First-principles data

compound  space group  theory  result
K2CrAs2  Ibam  r²SCAN  ⟨μ_spin(Cr)⟩ including induced moments 2 μB
MgCoIn2  Cmcm  r²SCAN  ⟨μ_spin(Co)⟩ including induced moments 0.98 μB
ScCo2NiC  P4/mmm  r²SCAN  ⟨μ_spin(Co)⟩ including induced moments 1.56 μB
double perovskite Ca2CoReO6  -  r²SCAN  ⟨μ_spin(Co)⟩ including induced moments 2.82 μB; ⟨μ_spin(Re)⟩ including induced moments 0.82 μB
CaSnRuO6  P-31c  r²SCAN  ⟨μ_spin(Ru)⟩ including induced moments 1.98 μB
TiH2I3  P63/mmc  r²SCAN+U+rVV10  ⟨μ_spin(Ti)⟩ including induced moments 1 μB
RbLuMnSe3  Cmcm  r²SCAN  ⟨μ_spin(Mn)⟩ including induced moments 4.89 μB
CaVO2  R-3m  r²SCAN  ⟨μ_spin(V)⟩ including induced moments 2.79 μB
RbGeVTe3  P21/m  r²SCAN+rVV10  ⟨μ_spin(V)⟩ including induced moments 2 μB
CoGeOSe  Pca21  r²SCAN  ⟨μ_spin(Co)⟩ including induced moments 3 μB
CrN  Cmcm  r²SCAN  ⟨μ_spin(Cr)⟩ including induced moments 2.46 μB
KMnW2O8  C2/m  r²SCAN+U  ⟨μ_spin(Mn)⟩ including induced moments 4 μB